| Compound | Space group | Functional | Curie temperature [K] | Mean field temperature [K] | Curie Weiss temperature [K] | Magnon bandwidth [meV] |
|---|---|---|---|---|---|---|
| ScZrFeCu | F-43m | r2SCAN | 204 | 239 | 239 | 145 |